Crystal; Space group; Method; Result
Ca1 Cu2 Ge1 Si1; I4mm; r2SCAN meta-GGA; "interband ε2 (3 eV) 13; interband ε2 (5 eV) 7.4"
Al2 Ga8 In1; C2/m; r2SCAN meta-GGA; "interband ε2 (3 eV) 12; interband ε2 (5 eV) 2.6"
Sb4 Sc5 Se1; Immm; r2SCAN meta-GGA; "interband ε2 (0.5 eV) 6.8; interband ε2 (0.75 eV) 8.4; interband ε2 (1 eV) 11; interband ε2 (1.25 eV) 11; interband ε2 (1.5 eV) 11; interband ε2 (2 eV) 13"
Hf10 Ni1 Sb4 Sn1; I422; r2SCAN meta-GGA; "interband ε2 (0.5 eV) 69; interband ε2 (0.75 eV) 50; interband ε2 (1 eV) 38; interband ε2 (1.25 eV) 30; interband ε2 (1.5 eV) 24; interband ε2 (2 eV) 16"
Ga8 Sr3 Zn3; C2/m; r2SCAN meta-GGA; "interband ε2 (3 eV) 14; interband ε2 (5 eV) 4.7"
Al1 Au2 In1 La1; P4/nmm; r2SCAN meta-GGA; "interband ε2 (0.5 eV) 56; interband ε2 (0.75 eV) 27; interband ε2 (1 eV) 22; interband ε2 (1.25 eV) 22; interband ε2 (1.5 eV) 21; interband ε2 (2 eV) 15"
Ni1 Sb1 Sr1; P6̄m2; r2SCAN+rVV10; "interband ε2 (0.5 eV) 1.6; interband ε2 (0.75 eV) 32; interband ε2 (1 eV) 11; interband ε2 (1.25 eV) 11; interband ε2 (1.5 eV) 7.4; interband ε2 (2 eV) 8.2"
Ag2 Al3 Y1; P6/mmm; r2SCAN meta-GGA; "interband ε2 (0.5 eV) 23; interband ε2 (0.75 eV) 19; interband ε2 (1 eV) 21; interband ε2 (1.25 eV) 26; interband ε2 (1.5 eV) 28; interband ε2 (2 eV) 32"
Al1 Zn1 Zr1; P6̄m2; r2SCAN meta-GGA; "interband ε2 (3 eV) 13; interband ε2 (5 eV) 12"
TaMo3; Cmmm; r2SCAN meta-GGA; "interband ε2 (0.5 eV) 28; interband ε2 (0.75 eV) 24; interband ε2 (1 eV) 32; interband ε2 (1.25 eV) 35; interband ε2 (1.5 eV) 34; interband ε2 (2 eV) 23"
C2 Hf3 N1; Immm; r2SCAN meta-GGA; "interband ε2 (3 eV) 6.9; interband ε2 (5 eV) 8.2"
La2 Rh4 Sn3; Cmce; r2SCAN meta-GGA; "interband ε2 (3 eV) 12; interband ε2 (5 eV) 8.9"